TiSiC₂ [P6₃mc]; GLLB-SC; calculated band gap Eg: 2.00 eV
CdHg3ZnTe5 [R3m]; AM05; calculated band gap Eg: 0.00 eV